VZn3Pt5 (Imm2) / HSE06 hybrid DFT (remark: doubtful: the cell and its end members may not have kept one structure) / ΔE_mix vs. I4/mmm VZn8 and I4/mmm VPt8: -304.3 meV/atom